crystal & space group & functional & remark & GeSnSSe–GeSnTeSe mixing energy (Cm endmembers as reference) [meV/atom] \\
\hline
ordered Ge0.5Sn0.5Te0.25S0.25Se0.5 & Cm & HSE03 & doubtful: it includes the strain energy of another functional's geometry & 19.26 \\